First-principles data

crystal	symmetry	theory	B_0 [GPa]
Cs2NaVO4	P21/m, no. 11	DFT (r2SCAN)	36